{"compound": "orthorhombic erbium manganite", "method": "mBEEF", "remark": "doubtful: it includes the strain energy of another functional's geometry", "ΔE_f [eV/atom]": -3.0}